{"compound": "clean (111) facet of Cu", "system": "reaction Ru(EtCp)2 → C14H17Ru* + H* (by C-H scission; Ru(EtCp)2 = bis(ethylcyclopentadienyl)ruthenium) at a full inhibitor layer of butylamine (bound by BuNH2 → C4H10N* + ½ H2; 6.1 per nm²), less one molecule per cell,, in-plane cell area 1.48 nm²", "method": "rev-vdW-DF2//r2SCAN+rVV10", "remark": "not checked against measurements", "E(adsorbed products) − E(separated reactants) [eV]": 1.46}
{"compound": "the reaction CH3N* → CH2N* + H* on Mo(111)", "method": "rev-vdW-DF2", "remark": "not checked against measurements", "ΔE_rxn (species adsorbed separately) [eV]": -0.24}
{"compound": "dissociation of adsorbed CH2CCC into adsorbed CHCCC and H on Ru(0001)", "method": "r2SCAN+rVV10//rev-vdW-DF2", "remark": "not checked against measurements", "ΔE_rxn (species adsorbed separately) [eV]": -0.19}
{"compound": "elementary step Al(C2H5)2F* → Al(C2H5)2* + F* at the Al/Co-terminated (110) surface of CoAl", "method": "rev-vdW-DF2", "remark": "this method puts whole depositions too far uphill", "ΔE_rxn (species adsorbed separately) [eV]": 0.63}
{"compound": "conversion of surface-bound cyclo[CCCH2CH2CH(O)CHCH2CH2] to cyclo[CCCH2CH2CCH(O)CH2CH2] by O adatoms, with OH* as co-product, on Ir(211)", "method": "RPBE//rev-vdW-DF2", "remark": "not checked against measurements", "ΔE_rxn (species adsorbed separately) [eV]": 0.78}
{"compound": "elementary step Ti(CH3)2* → Ti(CH2)(CH3)* + H* at the N/Ti-terminated (100) surface of TiN", "method": "rev-vdW-DF2", "remark": "this method puts whole depositions too far uphill", "ΔE_rxn (species adsorbed separately) [eV]": 1.03}
{"compound": "the reaction AlCpCl2* → AlCpCl* + Cl* on Al-terminated Al3Ta(110)", "method": "r2SCAN+rVV10//rev-vdW-DF2", "remark": "this method puts whole depositions too far uphill", "ΔE_rxn (species adsorbed separately) [eV]": 0.54}
{"compound": "the reaction Al(N(CH3)2)(acac)* → Al(acac)* + N(CH3)2* on Al/Ir-terminated IrAl(110)", "system": "acac: acetylacetonate", "method": "r2SCAN+rVV10//rev-vdW-DF2", "remark": "this method puts whole depositions too far uphill", "ΔE_rxn (species adsorbed separately) [eV]": 0.43}
{"compound": "the reaction Mo(CH3C(CH2)(CH3)N)((CH3)3CN)(N(CH3)2)2* → Mo((CH3)3CN)(N(CH3)2)2* + CH3C(CH2)(CH3)N* on Si-terminated Mo3Si(110)", "method": "r2SCAN+rVV10//rev-vdW-DF2", "remark": "this method puts whole depositions too far uphill", "ΔE_rxn (species adsorbed separately) [eV]": -0.37}
{"compound": "clean AlN(11-20)", "system": "reaction Ge (adatom) + Al (top layer) → Ge (top layer) + Al (adatom) (an adatom's exchange into the top layer), 1.07 nm² cell", "method": "r2SCAN+rVV10", "remark": "not checked against measurements", "net energy change on reaction, ΔE [eV]": 1.18}
{"compound": "reaction TiBr4* + H* → TiBr3* + HBr* on Si/Ti-terminated C54-TiSi2(131) (axes a < b < c)", "method": "optB88-vdW//rev-vdW-DF2", "remark": "this method puts whole depositions too far uphill", "ΔE_rxn (species adsorbed separately) [eV]": 1.21}
{"compound": "loss of I from Al(CH3CH(CH2)CH3)2I* to form Al(CH3CH(CH2)CH3)2* + I* on the Al-terminated (110) facet of γ-phase TiAl", "method": "optB88-vdW//rev-vdW-DF2", "remark": "this method puts whole depositions too far uphill", "ΔE_rxn (species adsorbed separately) [eV]": -0.04}
{"compound": "dissociation of adsorbed CH3OH into adsorbed CH3O and H on Rh(211)", "method": "r2SCAN+rVV10//rev-vdW-DF2", "remark": "not checked against measurements; the slab's lower magnetic state isn't used", "ΔE_rxn (species adsorbed separately) [eV]": -0.60}
{"compound": "reaction Ni(dmap)2* → Ni(dmap)* + dmap* on Al/Ni-terminated NiAl(110)", "system": "dmap: 1-dimethylamino-2-propoxide", "method": "optB88-vdW//rev-vdW-DF2", "remark": "this method puts whole depositions too far uphill", "ΔE_rxn (species adsorbed separately) [eV]": -1.29}
{"compound": "AlN(0001) with three NH2 and one NH3 per four surface Al atoms", "system": "reaction N-H* + Mo(C6H6)2 → N-Mo(C6H6)(C6H6·H)*, in-plane cell area 1.00 nm²", "method": "optB88-vdW//r2SCAN+rVV10", "remark": "not checked against measurements; a structure isn't fully relaxed; the polar slab has an unscreened field", "E(adsorbed products) − E(separated reactants) [eV]": 1.29}
{"compound": "the reaction Sc(Me-amd)* → Sc(CH3NC(CH3)NCH2)* + H* on Al/Sc-terminated Al3Sc(111)", "system": "Me-amd: N,N'-dimethylacetamidinate", "method": "r2SCAN+rVV10//rev-vdW-DF2", "remark": "this method puts whole depositions too far uphill", "ΔE_rxn (species adsorbed separately) [eV]": 0.07}